Computed values

orthorhombic SnAg2EuS4 (No. 23) | HSE06 | computed least direct gap 1.02 eV
rhombohedral HfSc3K3Te8 (No. 166) | r2SCAN+rVV10 | computed least direct gap 0.77 eV | computed band gap with spin-orbit coupling 0.45 eV